Ge(100)-2×1 surface saturated with H–Ge–Ge–OH dimers, all oriented the same way within a row, reacted Si2H6 (split into H3OSi (with OH from the slab, on Ge) and H4Si (with no bond to the surface)), adsorbate coverage of 0.78 per nm²; r2SCAN on r2SCAN+rVV10 geometries (remark: other products may be lower); shift of the vacuum level by the adsorbate (relative to the adsorbate-free surface): 0.10 eV
low-cristobalite SiO$_{2}$ (101) facet terminated by single silanols at 4.9/nm², adsorbed product of the step O-SbBr2* + H2O → O-SbBr(OH)* + HBr (earlier: SbBr3 binds at O-H and loses Br as HBr), adsorbate coverage of 0.61 per nm²; r2SCAN on r2SCAN+rVV10 geometries (remark: the product may have lower forms); shift of the vacuum level by the adsorbate (relative to the adsorbate-free surface): -0.30 eV
bare β-Si3N4(10-10), intact adsorbed SiMe3Cl, coverage 0.76 per nm²; r2SCAN on r2SCAN+rVV10 geometries (remark: at best metastable, as a reacted form is lower); shift of the vacuum level by the adsorbate (relative to the adsorbate-free surface): -1.41 eV
hydroxylated rutile SnO$_{2}$(110) with 4.7 terminal and 4.7 bridging OH per nm², adsorbed product of the step O-H* + InMe3 → O-InMe2* + CH4, adsorbate coverage of 0.78 per nm²; r2SCAN on r2SCAN+rVV10 geometries (remark: the product may have lower forms); shift of the vacuum level by the adsorbate (relative to the adsorbate-free surface): -0.25 eV